DFT results

Pt$_5$B$_2$ [No. 15] by GAM => N(E) within ~0.4 eV of E$_F$ 0.366 states/eV per atom
Ni$_6$Pd$_3$FeMn$_2$ [No. 38], neutral manganese-on-palladium antisite (Mn$_\text{Pd}$) (next to 2 Fe, 2 Mn, 6 Ni and 2 Pd), calculated in a cell of 24 atoms by r2SCAN => N(E) within ~0.4 eV of E$_F$ 0.510 states/eV per atom, spin polarization P close to the Fermi level -40.89 %, net magnetic moment of the simulation cell (spin only) 35.33 Bohr magnetons, max. atomic spin moment m$_s$ 3.868 Bohr magnetons
Sn$_3$Pd$_{12}$Ca [No. 123] by r2SCAN+SOC => N(E) within ~0.4 eV of E$_F$ 0.492 states/eV per atom
AlZnCu$_2$Te$_4$ [No. 121] by HSE06 => N(E) within ~0.4 eV of E$_F$ 0.396 states/eV per atom